Computed values

[hybrid DFT (HSE06)] orthorhombic Zr₄RuCu (Cmmm): elastic Debye temperature = 349.1 K